## zinc-blende GaAs (F-43m), Ni on Ga's site, net spin 3 μB at charge 0 and 2 μB at charge -1
HSE06 results
remark: such values missed their lab check
reorganisation energy λ for q = 0, starting at the q = -1 equilibrium geometry: 0.15 eV
Huang–Rhys S of the final charge state 0 after a vertical transition at the geometry of charge state -1: 12
energy of the effective phonon mode at charge 0, 1D configuration coordinate for the 0/-1 transition: 12 meV
energy of the effective phonon mode at charge -1, 1D configuration coordinate for the 0/-1 transition: 12 meV

## gaseous CoI3, name: cobalt triiodide
CCSD(T)//ωB97X-D3(BJ) results
remark: not checked against measurements; not a one-electron transition, so may not be a spectrum's first strong band; probably a little low, as the bonds to iodine come out too short
electron affinity at the fixed neutral geometry: 3.99 eV
anion VDE: 4.40 eV